{"compound": "La1 S2 Tl1", "space_group": "R-3m", "method": "optB88-vdW", "conduction-band effective mass [mₑ]": 1.10}